Calculated properties

W6PtPd (P4/mmm) by PET-OMat-S (machine-learned potential) (remark: without LO-TO splitting) -> top optical phonon 192 cm-1
CuBiF₄ (R3̄m) by PBEsol+U (remark: doubtful) -> mean electron mass 1.16 m_e
InGa₂AlSb₄ (R3m) by MACE-MPA-0 (machine-learned potential) -> energy of formation -0.14 eV/atom
InScN₂ (P4/mmm), constrained to the YScN₂ lattice by PET-MAD-S 1.6 (machine-learned potential) (remark: without LO-TO splitting) -> top optical phonon 461 cm-1
stannic oxide (C2), +1% equibiaxial strain in (001) by PBE0@PBE -> theoretical band gap 4.71 eV; vs lab value: unstrained SnO2 (P42/mnm): band gap 3.6 eV (bulk)
Y₂InGaO₆ (P6̄m2) by PBEsol -> lowest optical phonon at the zone centre (negative if imaginary) 16.78 cm⁻¹
LaPbAlSnO₆ (F4̄3m) by r²SCAN -> density 8.038 g/cm³, mean distance to the nearest neighbour 2.088 Å, lattice constant a 7.861 Å, mean distance from the Sn site to its 6 nearest neighbours 2.032 Å
PbPdF₄ (I4/mcm) by PBEsol (remark: doubtful) -> hole mass (harmonic mean over directions) 3.944 m_e